r2SCAN run on NaScS2 [No. 227] finished: E_f = -2.0 eV/atom